First-principles data

compound & symmetry & case & functional & remark & highest phonon wavenumber at q = 0 (without LO–TO splitting) [cm⁻¹] \\
\hline
Zn2Y2Cu2As3P & #8 & +1% isotropic strain within the (001) plane & GGA-PBEsol & without LO-TO splitting & 294 \\
tetrapalladium sulfide (Pd4S) & #114 & +3.6% axial strain in the [100] direction & r²SCAN & without LO-TO splitting & 307 \\
Hf3TaC4 & #47 & - & PET-OMat-S (machine-learned potential) & without LO-TO splitting & 670 \\
Ti3Cu2 & I4/mmm & at 8 GPa & r²SCAN & without LO-TO splitting & 321 \\
LiCa2AgBr6 & #146 & - & GGA-PBEsol & without LO-TO splitting & 237 \\
MgZr3Pt2AgAl2 & #38 & - & PET-OMat-S (machine-learned potential) & without LO-TO splitting & 310 \\
Ga3N2P & #119 & - & HSE & without LO-TO splitting & 611 \\
B3N2P & #119 & at a pressure of 3 GPa & r²SCAN & without LO-TO splitting & 1061 \\
iridium monoboride (IrB) & #194 & - & GGA-PBEsol & without LO-TO splitting & 665 \\
Ga4Sb3As & R3m & - & r²SCAN & without LO-TO splitting & 251 \\
TiTaPtAl5 & #123 & - & GGA-PBEsol & without LO-TO splitting & 346 \\
V2Ni & #69 & - & HSEsol & without LO-TO splitting & 315 \\
h-TiAl2 & - & - & r²SCAN & without LO-TO splitting & 362 \\
Ca2C3 & #58 & - & r²SCAN & without LO-TO splitting & 1686 \\
Sb3As & #166 & - & GGA-PBEsol & without LO-TO splitting & 167 \\
CdHgZn2Te4 & #111 & - & HSE & without LO-TO splitting & 167 \\